Computed values

* BF3 adsorbed on Si(100)-(2×1), with one OH and one H on each dimer, and every OH on the same side of the row, coverage 0.85 per nm², intact: r2SCAN+rVV10 distortion energy of the surface on adsorption 0.22 eV, E_def(adsorbate) 1.13 eV, interaction energy between the distorted adsorbate and distorted surface -2.30 eV, change in nonlocal dispersion energy on adsorption -0.19 eV, zero-point energy change upon adsorption (ΔZPE) 0.02 eV, highest adsorbate harmonic frequency 1258 cm^-1